DFT-r2SCAN run on zinc tungstate (ZnWO4) [P2/c], scandium dopant on a zinc site, substitution level 1/4 finished: substitution energy = -4.2 eV
r2SCAN+rVV10 run on Ga2Al5P4As3 [R3m], Si substituting for P (site 3 of 4), 1 in 16 finished: substitution energy = 2.7 eV
PET-MAD-S 1.6 (machine-learned potential) run on Cu3AsS4 [I-42m], In substituting for Cu (site 1 of 2), 1 in 12 finished: substitution energy = 0.0 eV
DFT-PBEsol run on Hg2Zn5Se2Te5 [P1], aluminum dopant on a mercury site (next to 4 Te), substitution level 1/4 finished: substitution energy = 0.2 eV
r2SCAN+SOC run on Cu3Sn [P63/mmc], hafnium dopant on a copper site, substitution level 1/18 (remark: doubtful) finished: substitution energy = 0.3 eV
DFT-PBEsol run on Pd2InS3 [P-3m1], tin dopant on an indium site, substitution level 1/6 finished: substitution energy = 0.2 eV
DFT-HSE06 run on tetragonal SrTiO3 [I4/mcm], Y substituting for Sr, 1 in 8 finished: substitution energy = -0.2 eV
LAK run on GeSi5C2 [P3m1], sulfur dopant on a carbon site (next to 4 Si), substitution level 1/8 (remark: doubtful: it includes the strain energy of another functional's geometry) finished: substitution energy = -1.1 eV
MS-B86bl run on CoVO4 [C2/m], hafnium dopant on a vanadium site, substitution level 1/6 (remark: doubtful: it includes the strain energy of another functional's geometry) finished: substitution energy = -1.4 eV
DFT (LDA) run on rhodium (Rh) [Fm-3m], substitutional iridium, substitution level 1/27 (remark: doubtful: it includes the strain energy of another functional's geometry) finished: substitution energy = -0.1 eV
r2SCAN+rVV10 run on SrSc2O4 [Fd-3m], Cd substituting for Sc, 1 in 8 finished: substitution energy = 8.2 eV
DFT-r2SCAN run on TaNb5AsP5 [P1], tellurium dopant on an arsenic site, substitution level 1/4 finished: substitution energy = 1.4 eV